Simulation summary

(0001)-oriented AlN with three-quarters of a monolayer of fluorine atoms, referenced to the topmost aluminum layer, B atom (bonded to 3 Cl, and to F of the surface) of intact adsorbed BCl3, adsorbed at an areal density of 1.00/nm² by r²SCAN+rVV10 (remark: the slab has an unscreened polarization field; a bond of the surface opens) -> d_min(B–Cl) 1.74 Å, max. B-Cl bond distance 1.94 Å, d(B–F_surf) 1.46 Å, vertical distance above the highest heavy atom of the adsorbate-free surface 0.9 Å